crystal, space group, system, functional, remark, result
Al1 Pd1 Sr2, No. 160, -, r²SCAN, -, bulk modulus 24 GPa
Ge2ZrF8, C2/m, -, r²SCAN+rVV10, -, shortest distance from Zr to its first shell of neighbours 2.016 Å; longest distance from Zr to its first shell of neighbours 2.036 Å
Ba4Ta2O9, P63/m, at 8 GPa, LC-ωPBE, -, calculated band gap 11.28 eV
Cu1 Ir1 Sc2, No. 225, -, GGA-PBEsol, -, elastic constant C44 65.42 GPa; Poisson's ratio (Hill average) 0.342; longitudinal speed of sound in a polycrystal 4.806 km/s; transverse speed of sound in a polycrystal 2.355 km/s; elastic Debye temperature 310.3 K
Mg1 O2 Zn1, No. 12, +1.5% biaxial strain in the (001) plane, r²SCAN, -, "hole mass (harmonic mean over directions) 1.058 m_e; energy relative to the unstrained cell 4.598 meV/atom; mean in-plane stress, positive in tension 5.203 GPa"
C3 Ta2 Ti2 W2, No. 12, -, optB86b-vdW, -, calculated band gap 0.00 eV
In2 Ta3 V3, No. 107, -, HSE, -, formation energy 0.02 eV per atom
Al2 S1 Se1, No. 11, on the lattice of Ga2SeS, r²SCANh, -, calculated smallest direct gap 2.742 eV
Au1 Nb6 Pd3, No. 38, -, r²SCAN, -, volume 17.0 Å³ per atom
Li2MgSiS2Te2, C2, -, r²SCAN, -, bulk modulus 37 GPa
CaP4, P21/c, -, GGA-PBEsol, -, formation energy -0.49 eV per atom
Co1 Ga1 La1 Si1, No. 63, on the lattice of LaPtGaSi, r²SCAN, -, density of states within about 0.2 eV of the Fermi level 0.850 states/eV per atom
Mn2 P2 Sc1, No. 139, -, BLYP, -, volume 14.1 Å³ per atom
Ag1 Co1 Ru1, No. 25, -, LDA, -, net magnetic moment 0.60 μB per atom
Ni2 Pd1 Sc3, No. 123, -, vdW-DF3-opt1, -, density of states within about 0.2 eV of the Fermi level 0.609 states/eV per atom
Ga1 Sb1 Se2 Te1, No. 160, at 2 GPa, rev-vdW-DF2, "doubtful: the average over energy may be far from the value at the Fermi level itself, and can even change the other way", density of states within about 0.2 eV of the Fermi level 0.311 states/eV per atom
S4 Te1 Zr1, No. 10, -, LDA, -, calculated smallest direct gap 1.023 eV
Te2 Zr1, No. 166, -, rev-vdW-DF2, -, volume 31.1 Å³ per atom
Na2CdSiSeS3, Cmm2, -, r²SCAN, -, formation energy -1.03 eV per atom
C₁₂H₁₂N₂Te₂, No. 2, +3% uniaxial strain along [001], r²SCAN+D3(BJ), -, lattice constant a 6.776 Å; lattice constant b 7.451 Å; lattice constant c 7.919 Å; density 2.287 g/cm³; mean distance to the nearest neighbour 1.218 Å; shortest distance from N to its first shell of neighbours 1.333 Å
Co1 Fe13 Ir2, No. 123, -, r²SCAN, -, transverse speed of sound in a polycrystal 3.043 km/s; elastic Debye temperature 440.6 K
Al1 Cl6 Cs2 Tl1, No. 225, "+1.5% biaxial strain in the (111) plane, other dimensions held", HSE, -, "calculated smallest direct gap 5.279 eV; hole mass (harmonic mean over directions) 1.323 m_e; energy relative to the unstrained cell 1.408 meV/atom; mean in-plane stress, positive in tension 0.588 GPa"
Na2ZnF4, I4/mmm, -, SG4, -, volume 13.5 Å³ per atom
Pd1 Te5, No. 12, +1% biaxial strain in the (001) plane, rSCAN, -, calculated band gap 0.00 eV